DFT results

1. wurtzite GaN [P63mc], Fe on Ga's site next to Sn on Ga's site, charge +1, spin 5/2, about Cs symmetry, nucleus: Ga with 4 N at 1.94 to 1.95 Å, 3.17 Å from the atom with the most spin, mean of 2 alike: r2SCAN on HSE06 geometries quadrupole coupling eQVzz/h of ⁶⁹Ga 3.56 MHz, net spin on the atom (in its Voronoi cell) 0.011 electrons